Calculations on GaS2 (space group P-4m2) with optB86b-vdW yield a cell volume per atom of 22.8 Å³/atom.